Formula; Case; Functional; Remark; Result
gas-phase reaction Sr(Me-amd)2 + H2O → Sr(OH)(Me-amd) + HMe-amd; Me-amd: N,N'-dimethylacetamidinato; transition-state theory on PBE0-D3(BJ); "not checked against measurements; the saddle lies below the separated products; the reactants first form a complex; the barrier from the reactants' complex may be much higher"; "log10 of the pseudo-first-order rate constant in s⁻¹ at 100 Pa of co-reactant and 200 °C 5.4; log10 of the pseudo-first-order rate constant in s⁻¹ at 100 Pa of co-reactant and 300 °C 6.1; log10 of the pseudo-first-order rate constant in s⁻¹ at 100 Pa of co-reactant and 400 °C 6.6"
gas-phase reaction Sn(OEt)4 + H2O → Sn(OH)(OEt)3 + EtOH; -; transition-state theory on ωB97M(2)//PBE0-D3(BJ); "not checked against measurements; the saddle lies below the separated products; the reactants first form a complex; the barrier from the reactants' complex may be much higher"; "log10 of the pseudo-first-order rate constant in s⁻¹ at 100 Pa of co-reactant and 200 °C 2.6; log10 of the pseudo-first-order rate constant in s⁻¹ at 100 Pa of co-reactant and 300 °C 2.5; log10 of the pseudo-first-order rate constant in s⁻¹ at 100 Pa of co-reactant and 400 °C 2.5"
gas-phase reaction Al(NEtMe)3 + H2S → Al(NEtMe)2(SH) + HNEtMe; -; transition-state theory on r2SCAN-D4//PBE0-D3(BJ); "not checked against measurements; the reactants first form a complex; the barrier from the reactants' complex may be much higher"; "log10 of the pseudo-first-order rate constant in s⁻¹ at 100 Pa of co-reactant and 200 °C 4.6; log10 of the pseudo-first-order rate constant in s⁻¹ at 100 Pa of co-reactant and 300 °C 4.1; log10 of the pseudo-first-order rate constant in s⁻¹ at 100 Pa of co-reactant and 400 °C 3.8"
the gas-phase reaction SbMe3 + HF → SbMe2F + CH4; -; transition-state theory on ωB97M-V//PBE0-D3(BJ); "not checked against measurements; the barrier from the reactants' complex may be much higher"; "log10 of the pseudo-first-order rate constant in s⁻¹ at 100 Pa of co-reactant and 200 °C -10.7; log10 of the pseudo-first-order rate constant in s⁻¹ at 100 Pa of co-reactant and 300 °C -8.2; log10 of the pseudo-first-order rate constant in s⁻¹ at 100 Pa of co-reactant and 400 °C -6.5"
the gas-phase reaction TaH5 + H2O → TaH4(OH) + H2; -; transition-state theory on ωB97M(2)//PBE0-D3(BJ); "not checked against measurements; the reactants first form a complex; the barrier from the reactants' complex may be much higher"; "log10 of the pseudo-first-order rate constant in s⁻¹ at 100 Pa of co-reactant and 300 °C 6.9; log10 of the pseudo-first-order rate constant in s⁻¹ at 100 Pa of co-reactant and 400 °C 6.3"
gas-phase reaction InMe2(dmp) + HF → InMeF(dmp) + CH4; dmp: 3-dimethylaminopropyl; transition-state theory on CCSD(T)//PBE0-D3(BJ); "not checked against measurements; the barrier from the reactants' complex may be much higher"; "log10 of the pseudo-first-order rate constant in s⁻¹ at 100 Pa of co-reactant and 200 °C -0.7; log10 of the pseudo-first-order rate constant in s⁻¹ at 100 Pa of co-reactant and 300 °C -0.1; log10 of the pseudo-first-order rate constant in s⁻¹ at 100 Pa of co-reactant and 400 °C 0.3"
the gas-phase reaction WO2F2 + SiH4 → WO2HF + SiH3F; -; transition-state theory on ωB97M-V//PBE0-D3(BJ); not checked against measurements; "log10 of the pseudo-first-order rate constant in s⁻¹ at 100 Pa of co-reactant and 200 °C -4.3; log10 of the pseudo-first-order rate constant in s⁻¹ at 100 Pa of co-reactant and 300 °C -3.1; log10 of the pseudo-first-order rate constant in s⁻¹ at 100 Pa of co-reactant and 400 °C -2.2"
gas-phase reaction RuCp(dmpd) + H2 → RuCpH + Hdmpd; dmpd: 2,4-dimethylpentadienyl; transition-state theory on CCSD(T)//PBE0-D3(BJ); "not checked against measurements; the saddle lies below the separated products; oxidative addition wasn't searched"; "log10 of the pseudo-first-order rate constant in s⁻¹ at 100 Pa of co-reactant and 200 °C -20.5; log10 of the pseudo-first-order rate constant in s⁻¹ at 100 Pa of co-reactant and 300 °C -14.9; log10 of the pseudo-first-order rate constant in s⁻¹ at 100 Pa of co-reactant and 400 °C -11.6"